{"formula": "Pd in place of one Si atom in the top plane of the Si-terminated MnP-type RhSi(011) surface", "case": "axes b < a < c", "xc": "rev-vdW-DF2", "remark": "this method missed its lab check on pure metals", "ΔE_sub (Pd from Pd(s), Si to Si(s)) [eV]": 1.84, "segregation energy relative to the equivalent site 4.2 Å below the surface (negative if this site is favored) [eV]": -1.17}
{"formula": "Ir in place of one Si atom 2.5 Å below the Si-terminated tetragonal MoSi2(112) surface", "xc": "RPBE on rescaled rev-vdW-DF2 geometries", "remark": "the same calculation in rev-vdW-DF2 missed its lab check on pure metals", "ΔE_sub (Ir from Ir(s), Si to Si(s)) [eV]": 1.72, "segregation energy relative to the equivalent site 4.4 Å below the surface (negative if this site is favored) [eV]": -0.84}
{"formula": "single Hf-for-Zr substitution 1.1 Å under the terminating Si plane of ZrSi2(021)", "case": "unit-cell axes c < a < b", "xc": "r2SCAN+rVV10 on rescaled rev-vdW-DF2 geometries", "remark": "the same calculation in rev-vdW-DF2 missed its lab check on pure metals", "ΔE_sub (Hf from Hf(s), Zr to Zr(s)) [eV]": 0.27, "segregation energy relative to the equivalent site 4.6 Å below the surface (negative if this site is favored) [eV]": 0.00}
{"formula": "single Nb dopant replacing a host atom 4.1 Å under the Cu(111) surface", "xc": "rev-vdW-DF2", "remark": "this method missed its lab check on pure metals", "ΔE_sub (Nb from Nb(s), Cu to Cu(s)) [eV]": 1.23}
{"formula": "Zr substituting for one Ni atom 4.0 Å beneath the (111) surface of ferromagnetic Ni", "xc": "BEEF-vdW on rescaled rev-vdW-DF2 geometries", "remark": "the same calculation in rev-vdW-DF2 missed its lab check on pure metals", "Zr_Ni defect formation energy (μ_Zr from solid Zr, μ_Ni from ferromagnetic bulk Ni) [eV]": -0.87}
{"formula": "Ga in place of one N atom 0.8 Å below the N-terminated ε-TaN(10-11) surface", "case": "Ga relaxes off the site", "xc": "RPBE on rescaled rev-vdW-DF2 geometries", "remark": "the same calculation in rev-vdW-DF2 missed its lab check on pure metals", "E_f(Ga_N), Ga reference GaH3(g) − 3/2 H2, removed N to NH3(g) − 3/2 H2 [eV]": -0.30, "segregation energy relative to the equivalent site 4.8 Å below the surface (negative if this site is favored) [eV]": -5.68}
{"formula": "Pd replacing one Ni atom at a depth of 4.4 Å in Ni-terminated δ-Ni2Si(100)", "case": "lattice parameters b < a < c", "xc": "RPBE on rescaled rev-vdW-DF2 geometries", "remark": "the same calculation in rev-vdW-DF2 missed its lab check on pure metals; the clean slab may be magnetic", "Pd_Ni defect formation energy (μ_Pd from solid Pd, μ_Ni from ferromagnetic bulk Ni) [eV]": 0.04}
{"formula": "Rh_Si in NbSi2(10-12) (Si-terminated, top-plane site)", "case": "Rh shifts off the site during geometry optimization", "xc": "rev-vdW-DF2", "remark": "this method missed its lab check on pure metals; metastable, as the impurity lies lower away from the site", "ΔE_sub (Rh from Rh(s), Si to Si(s)) [eV]": 1.13, "segregation energy relative to the equivalent site 4.1 Å below the surface (negative if this site is favored) [eV]": -0.24}